Simulation summary

Formula & Case & Method & Remark & In 3d core-level binding energy shift relative to the In average in the defect-free film [eV] \\
\hline
amorphous In-Ga-O with In:Ga = 2:1 & In atom (with a share of the trapped electrons; neighbours O at 2.11, 2.12, 2.24 and 2.39 Å; nearest metal Ga at 2.65 Å; 3.33 Å from the defect) at interstitial H (charge -1; as a hydroxyl; nearest metals In at 2.4 Å, Ga at 2.4 Å, In at 2.6 Å, In at 2.6 Å and In at 3.1 Å) & LAK ΔSCF on r²SCAN geometries & not checked against measurements; a learned potential made the glass; metals trap two of the electrons, and in HSE06 such forms are almost never as stable as charge +1; includes a lasting rearrangement of the glass; without the cell's charged background, about 0.2 eV higher per unit of positive charge & -0.48 \\
amorphous In-Ga-Zn oxide (In:Ga:Zn = 2:1:2) & In atom (with a share of the trapped electrons; neighbours O at 2.16, 2.25, 2.28 and 2.31 Å; nearest metal Zn at 3.08 Å; 3.91 Å from the defect) at interstitial H (charge -1; as a hydroxyl; nearest metals In at 2.6 Å, In at 2.7 Å, Ga at 2.7 Å, In at 2.8 Å and In at 3.0 Å) & LAK ΔSCF on r²SCAN geometries & not checked against measurements; a learned potential made the glass; it may ionize in a larger cell; metals trap two of the electrons, and in HSE06 such forms are almost never as stable as charge +1; includes a lasting rearrangement of the glass; without the cell's charged background, about 0.2 eV higher per unit of positive charge & -0.69 \\